{"compound": "ZnInGaO4", "space_group": "R3m", "system": "Pb on Zn's site, ordered model, charge +2, no free-carrier scattering, 1e20 defects/cm³, 300 K, relaxation-time approximation", "method": "r2SCAN + T-matrix and Boltzmann transport", "remark": "this method missed its lab check on dopants that give free carriers; the defect's scattering is probably a little low; the real, disordered material conducts heat much less well", "vibrational frequency below which modes carry 50% of the phonon heat flux [THz]": 1.3, "phonon mean free path ℓ at which the normalised accumulated κ is 50% [nm]": 200}